DFT results

Task: estimate the r2SCAN shifted to the HSE06 gap result for the radium scandium protactinium oxide Ra2ScPaO6 in Fm-3m.
Answer: onset of direct absorption at 10 per μm 6.01 eV, direct absorption at 589 nm 0.00 per μm and efficiency of an ideal solar cell 0.5 μm thick by direct absorption 0.0 %

Q: What does r2SCAN shifted to the HSE06 gap give for LiZnPO4·H2O in Pca2_1?
A: The refractive index at 589 nm (along a) is 1.57, the refractive index at 589 nm (along b) is 1.58 and the refractive index at 589 nm (along c) is 1.57.

Task: estimate the r2SCAN+rVV10 result for C18H12O14Yb2 in P-1.
Answer: energy above hull 132 meV/atom, cohesive energy 5.52 eV/atom, density 2.75 g/cm³ and formation energy with spin-orbit coupling -0.938 eV/atom

Q: What does r2SCAN meta-GGA give for the magnesium rhodium boride MgRhB in P6_222?
A: The elastic constant (C11) is 285 GPa, the elastic constant (C12) is 110 GPa, the elastic constant (C13) is 96.9 GPa, the elastic constant (C33) is 377 GPa and the elastic constant (C44) is 62.6 GPa.

Q: What does r2SCAN+rVV10 shifted to the HSE06 gap give for C4H3NO3 in P21/c?
A: The refractive index at long wavelengths is 1.74, the electronic permittivity is 3.04, the refractive index at 589 nm is 1.79, the birefringence at long wavelengths is 0.280, the birefringence at 589 nm is 0.318 and the Abbe number is 22.

Task: estimate the r2SCAN meta-GGA result for the Ba-Zn-In compound Ba4Zn3In in I4/mmm.
Answer: interband ε2 (3 eV) 3.4 and interband ε2 (5 eV) 3.0

Q: What does r2SCAN meta-GGA give for the Ca-Sc-Pt compound CaSc4Pt5 in P4/mmm?
A: The electrons per atom (filled shells, Sc 3d) is 1.8, the band centre from the Fermi level (filled shells, Sc 3d) is -3.10 eV, the electrons per atom (filled shells, Pt 5d) is 9.1 and the band centre from the Fermi level (filled shells, Pt 5d) is -3.64 eV.

Task: estimate the r2SCAN shifted to the HSE06 gap result for the silver mercury neptunium oxide Ag2HgNpO6 in P-1.
Answer: refractive index at 589 nm (at 52° from a) 2.41, refractive index at 589 nm (at 29° from b) 3.09 and refractive index at 589 nm (at 12° from c) 3.15

Q: What does r2SCAN meta-GGA give for La3Ir2Si4 in C2/m?
A: The volume is 22.0 Å³ per atom.

Task: estimate the r2SCAN+rVV10 result for La4GeBiTe2 in P2/m.
Answer: absorption of a small sphere in water (400 to 700 nm) 12 μm²/μm³ and absorption of a small sphere in water (700 to 1350 nm) 4.8 μm²/μm³

Q: What does r2SCAN meta-GGA give for the Y-Nb-Ru compound YNb2Ru2 in I4/mmm?
A: The field gradient Vzz (Ru) is -8.32 ×10²¹ V/m², the field gradient's asymmetry (Ru) is 0.00, the quadrupole coupling size (Ru) is 92.5 MHz and the highest NQR line (Ru) is 27.7 MHz.

Q: What does r2SCAN+U give for SrVO(PO4) in C2/c?
A: The mean Bader basin volume (Sr) is 16.1 Å³, the mean Bader basin volume (V) is 8.4 Å³, the mean Bader basin volume (P) is 2.8 Å³ and the mean Bader basin volume (O) is 14.0 Å³.

Task: estimate the r2SCAN + spin-orbit coupling result for C12H14N2O6P2Zn in P-1.
Answer: valence spin splitting 0.00 meV, valence spin splitting coefficient α 0.00 eV Å, conduction spin splitting 0.00 meV and conduction spin splitting coefficient α 0.00 eV Å

Task: estimate the r2SCAN meta-GGA result for the V-Cr-Mn compound V3Cr3Mn2 in Pmmm.
Answer: states at the Fermi level per eV per atom of its element (V 3d) 0.62, states at the Fermi level per eV per atom of its element (Cr 3d) 0.23 and states at the Fermi level per eV per atom of its element (Mn 3d) 0.28

Q: What does r2SCAN+rVV10 shifted to the HSE06 gap give for the potassium silver aluminum chloride KAgAl2Cl8 in R-3?
A: The onset of direct absorption at 1 per μm is 6.19 eV, the theoretical onset above band gap is 0.84 eV, the onset of direct absorption at 10 per μm is 7.14 eV, the direct absorption at 589 nm is 0.00 per μm and the efficiency of an ideal solar cell 0.5 μm thick by direct absorption is 0.0 %.

Q: What does r2SCAN meta-GGA give for the lanthanum titanium boride LaTiB4 in P6/mmm?
A: The reflectance (450 nm) is 51 %, the reflectance (550 nm) is 53 %, the reflectance (633 nm) is 52 % and the reflectance (650 nm) is 53 %.